Simulation summary

N12 run on ZnTe in P6422, Ta substituting for Zn, 1 in 12 (remark: doubtful) finished: energy of substitution = 2.46 eV
MACE-MPA-0 (machine-learned potential) run on CaTi₂Ir₂ in I4/mmm, No. 139 finished: cell volume per atom = 19.6 Å^3/atom
DFT (LDA) run on In2AlN3 in P3m1, neutral Al vacancy (site 2 of 2), 36-atom cell, from the pure elements (remark: doubtful: it includes the strain energy of another functional's geometry) finished: E_f = 8.49 eV
MN15-L run on Cs₃H₂F in P3̄m1, No. 164, neutral Cs vacancy (VCs) (next to 6 H), 24-atom cell finished: net spin magnetic moment per cell = 1 μ_B, largest atomic spin magnetic moment = 0.079 μ_B